[r²SCAN+rVV10] orthorhombic AuSn4(010)/B1 erbium arsenide (100) junction: interfacial work of separation = 0.89 J m-2, closest atomic contact across the interface = 2.49 Å, work function of the film minus that of the substrate = 0.11 eV